In4AlBP4As2 (P1) by r2SCAN-L (remark: doubtful: it includes the strain energy of another functional's geometry) => formation energy referenced to the Cm phases of In2BP2As and In2AlP2As 2.187 meV/atom
SrZrPI (R3m), (11-20) surface, 6.0 Å film by DFT-HSE06 (remark: doubtful: this k-mesh is coarse for a metal) => electron work function 2.34 eV
BaPdIn (C2/m), (001)-oriented surface, 17.1 Å slab by DFT-PBEsol => specific surface energy 0.47 J m-2
Au5Cu4Ge (P4/mmm), (101) surface, 6.1 Å film by vdW-DF => electron work function 4.44 eV